First-principles data

1. orthorhombic GeSiO4 [Pmmm, No. 47]: LDA calculated electronic band gap 2.95 eV
2. 2H-MoTe2 [P63/mmc], sheet, 3 layers: rev-vdW-DF2 average nearest-neighbor distance 2.730 angstrom, distance between the outermost atomic planes 17.70 angstrom, mean interlayer d-spacing 7.034 angstrom
3. ScNi4N5 [P4/mmm]: PBE magnetic moment per atom 0.04 μB per atom
4. orthorhombic WMoSi4 [Cmmm, No. 65], neutral vacant Mo site, 36 atoms per supercell, pure elements as reference: PBEsol E_f 3.78 eV